Simulation summary

formula & case & method & remark & electronic reaction energy ΔE_r [eV] & reaction free energy at 200 °C with each gas at 1 bar [eV] & reaction free energy at 300 °C with each gas at 1 bar [eV] & reaction free energy at 400 °C with each gas at 1 bar [eV] \\
\hline
reaction MoBr4(g) + 3 SiH4(g) → MoSi2(s) + SiBr4(g) + 6 H2(g) & - & RPBE//rev-vdW-DF2 & this method missed its lab check, putting depositions too far uphill & -2.99 & -4.31 & -4.55 & -4.80 \\
reaction Ni(CH2CHCH2)Cp(g) + 21/2 O2(g) → Ni(s) + 8 CO2(g) + 5 H2O(g) & - & RPBE//rev-vdW-DF2 & this method missed its lab check, putting depositions too far uphill & -44.06 & -44.42 & -44.56 & -44.71 \\
reaction Ru(EtCp)(dmpd)(g) + 15 O2(g) → Ru(s) + 14 CO2(g) + 8 H2(g) + 2 H2O(g) & dmpd: 2,4-dimethylpentadienyl & RPBE//rev-vdW-DF2 & this method missed its lab check, putting depositions too far uphill & -58.70 & -64.16 & -65.07 & -66.02 \\
reaction ZrCp2Cl2(g) + 5 SiHCl3(g) + 5 H2(g) → ZrSi2(s) + 3 SiCl4(g) + 5 C2H4(g) + 5 HCl(g) & - & optB88-vdW//rev-vdW-DF2 & this method missed its lab check, putting depositions too far uphill & 5.85 & 4.61 & 4.24 & 3.90 \\
the reaction Ir(hfac)(CO)2(g) + 9/7 (CH3)3CNH2(g) → Ir(s) + 24/7 C2H2(g) + 9/7 HCN(g) + 4 CO(g) + 1/2 H2(g) + 6 HF(g) & hfac: hexafluoroacetylacetonate & rev-vdW-DF2 & this method missed its lab check, putting depositions too far uphill & 13.07 & 2.38 & 0.40 & -1.59 \\
reaction Ru(EtCp)2(g) + 5/6 [AlH(CH3)2]3(g) → RuAl(s) + 3/2 AlH2(CH3)(g) + 2 cyclo[C(CHCH3)CHCHCHCH](g) + 7/4 C2H4(g) + 5/2 H2(g) & - & RPBE//rev-vdW-DF2 & this method missed its lab check, putting depositions too far uphill & 4.61 & -0.18 & -1.02 & -1.86 \\
reaction WCl6(g) + (CH3)3CNH2(g) → W(s) + CH3CCH(g) + HCN(g) + 6 HCl(g) & - & rev-vdW-DF2 & this method missed its lab check, putting depositions too far uphill & 6.72 & 1.66 & 0.77 & -0.12 \\
the reaction CoCp2(g) + 2/3 Si3H8(g) → CoSi2(s) + 5 C2H2(g) + 8/3 H2(g) & - & r2SCAN+rVV10//rev-vdW-DF2 & this method missed its lab check, putting depositions too far uphill & 9.00 & 4.43 & 3.59 & 2.73 \\